Calculated properties

We ran r2SCAN+rVV10 on an unsupported (201) nanosheet comprising 7 cationic layers of antipolar Pbca-Hf0.5Zr0.5O2 (indices defined for lattice constants 10.0, 5.2, 5.1 Å, hafnium and zirconium occupying alternate planes, nothing adsorbed) (remark: not checked against measurements) and found that its effective coordination number CN_eff for cation plane 1, starting from the termination with the higher vacuum level is 4.8, its effective coordination number CN_eff for cation plane 2, starting from the termination with the higher vacuum level is 6.4, its effective coordination number CN_eff for cation plane 3, starting from the termination with the higher vacuum level is 6.8, its effective coordination number CN_eff for cation plane 4, starting from the termination with the higher vacuum level is 6.9, its effective coordination number CN_eff for cation plane 5, starting from the termination with the higher vacuum level is 6.8 and its effective coordination number CN_eff for cation plane 6, starting from the termination with the higher vacuum level is 6.4.
When the elementary step CHCCHCCH* + * → CHCCHCC* + H* on Ru(0001) is calculated with optB88-vdW//rev-vdW-DF2 (remark: not checked against measurements), the reaction energy E_rxn, non-interacting separate adsorbates is 0.09 eV.
We ran optB88-vdW//rev-vdW-DF2 on Zn(C2H5)2_ads + IrCl(CO)3_ads → Zn(C2H5)2Cl_ads + Ir(CO)3_ads over Ir(111) (remark: the same calculation in rev-vdW-DF2 missed its lab check; a reactant or product has no intact minimum; further bonds break past the saddle; the top lies below the separated reactants or products) and found that its activation energy relative to the separately adsorbed reactants is -0.03 eV.
When the gas-phase ion-pair dissociation e⁻ + SeCl(NCO) → Se(NCO)⁺ + Cl⁻ + e⁻ is calculated with CCSD(T)//ωB97X-D3(BJ) (remark: not checked against measurements), the thermodynamic threshold (T = 0 K) is 8.03 eV.